First-principles data

compound  case  functional  remark  standard Gibbs free energy change at 25 °C [kJ/mol]
aqueous conversion of [Ru(NH2OH)(H2O)5]³⁺ (octahedral, doublet, ligand bound by 1 amine N, protonated at O on N) to [Ru(NH2OH)(H2O)5]³⁺ (octahedral, doublet, ligand bound by 1 O on N, protonated at amine N)  ligand, in any protonation state: hydroxylamine  ωB97M-V/SMD//B3LYP-D4 with 12 explicit outer waters and a learned potential's vibrations  not checked against measurements; unsure by about 10 kJ/mol  4.0
the aqueous conversion of [VOF(OH)2] (tetrahedral, singlet) to [VO2F(H2O)3] (octahedral, singlet)  balanced by liquid water  ωB97M-V/SMD//B3LYP-D4 with 12 explicit outer waters and a learned potential's vibrations  not checked against measurements; unsure by about 10 kJ/mol; a species often fell apart among outer waters  8.0